First-principles data

Crystal  Case  Theory  Remark  Segregation energy from its most stable site in bulk Mo (negative if bound) [eV]
interstitial C in a bcc Mo Σ27 (1 -4 1)/(-11 -4 5) asymmetric GB with 35.4° misorientation  site ranked 7 of 67 by stability with a machine-learned interatomic potential (1 = most stable), 0.79 solute atoms/nm²  RPBE  not checked against measurements  -1.91